First-principles data

| compound | case | method | remark | largest change in Al-C bond length on adsorption [Å] | largest change in C-O bond length on adsorption [Å] |
|---|---|---|---|---|---|
| AlMe2(OiPr) adsorbed on bare C54-TiSi2(001) | undissociated, 0.64 molecules/nm² | r2SCAN+rVV10 | the thin slab distorts; the surface is metastable, as it has a lower form; a bond of the surface opens | 0.139 | 0.034 |